Computed values

Formula, Symmetry, Functional, Result
La2Cu4InAl3, P-4m2, r2SCAN, quadrupole coupling size (In) 94.9 MHz; highest NQR line (In) 15.8 MHz
HgGaAlS4, I-4, r2SCAN, quadrupole coupling size (Al) 1.78 MHz; highest NQR line (Al) 0.534 MHz; field gradient Vzz (S) -8.61 ×10²¹ V/m²; field gradient's asymmetry (S) 0.52; quadrupole coupling size (S) 14.4 MHz; highest NQR line (S) 7.54 MHz
Zr2Zn2InGa, P-6m2, r2SCAN, quadrupole coupling size (In) 148 MHz; highest NQR line (In) 24.6 MHz; field gradient Vzz (Ga) 4.25 ×10²¹ V/m²; field gradient's asymmetry (Ga) 0.00; quadrupole coupling size (Ga) 17.6 MHz; highest NQR line (Ga) 8.79 MHz
MgSc4Se5, I4/m, r2SCAN, quadrupole coupling size (Sc) 0.623 MHz; highest NQR line (Sc) 0.121 MHz
MgNiSi2, P2_1/m, r2SCAN, quadrupole coupling size (Ni) 15.3 MHz; highest NQR line (Ni) 7.75 MHz
Sr2Pd4Zn5, Fmmm, r2SCAN, quadrupole coupling size (Pd) 26.6 MHz; highest NQR line (Pd) 7.97 MHz
BaPdHfSe3, Cmcm, r2SCAN, quadrupole coupling size (Hf) 687 MHz; highest NQR line (Hf) 134 MHz
Ca3Hf2ZrAs6, C2/m, r2SCAN, quadrupole coupling size (Zr) 8.11 MHz; highest NQR line (Zr) 2.43 MHz
La2RuPd3Ge4, P-4m2, r2SCAN, quadrupole coupling size (Ru) 31.0 MHz; highest NQR line (Ru) 9.29 MHz
MoNi14Cu, P4/mmm, r2SCAN, quadrupole coupling size (Cu) 1.38 MHz; highest NQR line (Cu) 0.690 MHz
Hf4VSn3, I4/mcm, r2SCAN, quadrupole coupling size (V) 4.47 MHz; highest NQR line (V) 0.958 MHz
BaPdCuSn2, P4/nmm, r2SCAN, quadrupole coupling size (Pd) 27.5 MHz; highest NQR line (Pd) 8.24 MHz; field gradient Vzz (Cu) 0.22 ×10²¹ V/m²; field gradient's asymmetry (Cu) 0.00; quadrupole coupling size (Cu) 1.15 MHz; highest NQR line (Cu) 0.577 MHz